AlN(10-10), with one OH on each top Al and one H on each top N, etch step *NH + HCl(g) → Cl (held as an anion, near the surface but with no covalent bond to it) + *NH-H (HCl splitting its H-Cl bond), 0.93 nm² cell / HSE06-D3(BJ)//r²SCAN+rVV10 (remark: the surface is metastable, as it has a lower form) / computed initial thin-slab band gap including surface states: 5.85 eV / vacuum-referenced highest occupied eigenvalue of the slab prior to the step: -7.55 eV / vacuum-aligned LUMO level of the starting slab: -1.69 eV
luzonite Ga0.75Al0.25As (P-43m, No. 215), chromium at the gallium position, chemically ordered alloy / HSE (remark: less sure for a partly filled d or f shell; this method missed its lab check) / (0/1+) CTL above the VBM: 0.15 eV / (0/1+) CTL below the CBM: 1.52 eV / (1−/0) CTL above the VBM: 0.68 eV / (1−/0) CTL below the CBM: 0.99 eV
4H-SiC, chlorine at the carbon position complexed with vanadium at the silicon position, 4H polytype, charge +1, spin 3/2, on the quasi-cubic site of C and the quasi-cubic site of Si, about Cs symmetry, nucleus: Si with 4 C at 1.85 to 1.93 Å, 2.69 Å from the atom with the most spin / r²SCAN on HSE06 geometries / net spin within the atom's Voronoi cell: 0.018 electrons
fluorinated monoclinic HfO2(-111) surface with 18.3 F atoms per nm², one impact of a neutral 50 eV Ar atom, incident along the normal, aimed at a point 0.1 Å from the middle of the widest gap between the top atoms, on a line that passes 1.73 Å from F 1.0 Å above the top and 1.85 Å from F 0.3 Å above the top, slab at 0 K / r²SCAN molecular dynamics (remark: not checked against measurements; one trajectory, not a mean) / number of unrestored bonds in the slab between the remaining atoms, after relaxing: 12 / number of bonds created between the surviving slab atoms after relaxation: 7
non-crystalline SiO2 with 4.1 F atoms per square nanometre, etch step (*O)3SiF + H(g) → (*O)2SiHF + *O• (H• breaking the Si-O back bond, from the Si side), bonded neighbors of one Si in the initial state: F (1.56 Å), O (1.61 Å), O (1.62 Å), O (1.63 Å), lateral cell area 1.45 nm² / HSE06-D3(BJ)//r²SCAN+rVV10 with a CCSD(T) cluster correction (remark: this method missed its lab check on barriers; one patch of a glass that a learned potential made; one site of one small amorphous model; semilocal DFT tends to lower or remove radicals' barriers; the surface is metastable, as it has a lower form) / activation barrier relative to the adsorbed state: 2.98 eV / transition-state energy vs. reactants at infinite separation: 2.96 eV / reverse reaction barrier: 1.83 eV / highest overall barrier between any state and a later state on the energy profile: 2.98 eV
thermal ALD of Pt on Pt(111) using Pt(CH3)2(CO)2 and O3, doses: 10 Pa for 2 s then 100 Pa for 10 s, with 5 s purges / a mean-field microkinetic model on RPBE//rev-vdW-DF2 (worse than guessing on published processes) (remark: this model missed its lab check; the model has no sink for the precursor's carbon, so any that stays limits growth; saturation is unsure, as dense layers rebuild the surface; self-limited growth, with solid C favoured; the outcome rests on a by-product's vapour pressure, which is very unsure) / net GPC (Pt, 100 °C): 2.9 atoms/nm²
TiBr4(ads) → TiBr3(ads) + Br(ads) on TiSi2(111) (C54 phase, Si termination, H precoverage 17.6 nm⁻²), slab cell with a surface area of 1.36 nm² / RPBE//rev-vdW-DF2 (remark: the surface itself rearranges; an adsorbed state may be short-lived; the layer has a lower arrangement that the search missed; the search may have missed a lower arrangement of the layer; may include a further rebuilding of the surface; the reactant is unbound in this method, so this means little) / activation barrier relative to the adsorbed reactant: 1.09 eV
amorphous In-Ga-Zn oxide (In:Ga:Zn = 1:4:1), In atom (bonded to 5 O; 3.83 Å from the defect) at an O vacancy holding one H (charge -1; as H on metal; the missing O was bonded to 3 Ga; nearest metals Ga at 1.7 Å, Ga at 1.7 Å, Ga at 1.7 Å, Ga at 3.5 Å and Ga at 3.7 Å) / r²SCAN (remark: not checked against measurements; a learned potential made the glass; metals trap two of the electrons, and in HSE06 such forms are almost never as stable as charge +1; without the cell's charged background, about 0.2 eV higher per unit of positive charge; with the core hole its sign may differ) / In 1s binding energy shift without final-state effects, relative to the In average in the defect-free film: -0.33 eV / initial-state contribution to the In 1s binding energy shift, referenced to the same atom with no defect present: 0.00 eV
TS4 for the aqueous cleavage of the Si-N bond in the SiF3-N(SiH3)2 cluster model of silicon nitride by H3PO4, 2 further explicit waters, etchant at 1 mol/L, associative path; at this point: Si-O forms / ωB97M-V/SMD//B3LYP-D4 / Wiberg bond order between the central Si and the leaving N: 0.51 / IAO atomic charge at the Si centre: 1.97 e / leaving-nitrogen IAO charge: -1.10 e / forming-bond Si–O Wiberg index: 0.08
CCF adsorbed on the Ir(100) surface / r²SCAN+rVV10//rev-vdW-DF2 (remark: the same calculation in rev-vdW-DF2 missed its lab check) / formation energy taking CH4(g), HF(g) and H2(g) as reference states: 2.78 eV
thermally activated ALD of molybdenum on Mo(111) with [Mo(η6-PhEt)2] in the first half-cycle and O3 in the second, doses: 10 Pa for 2 s then 100 Pa for 10 s, with 5 s purges, PhEt: ethylbenzene / a mean-field microkinetic model on optB88-vdW//rev-vdW-DF2 (worse than guessing on published processes) (remark: this model missed its lab check; the growth of metal is probably false, as such processes give oxides; the precursor already loosens a ligand as it lands; the model has no sink for the precursor's carbon, so any that stays limits growth; saturation is unsure, as dense layers rebuild the surface; no growth of Mo, with solid MoO2 favoured; that may be false, as this functional puts deposition too far uphill) / net GPC (Mo, 100 °C): 0.00 atoms/nm²
alpha-Al2O3, nitrogen interstitial defect, M_tot = 2 μ_B at q = +1, M_tot = 1 μ_B at q = 0 / HISS (remark: the same atoms are lower as another defect; such values missed their lab check) / Franck–Condon energy EFC in final charge state +1, from the ground-state geometry of initial charge state 0: 1.69 eV / Franck–Condon energy EFC in final charge state 0, from the ground-state geometry of initial charge state +1: 2.37 eV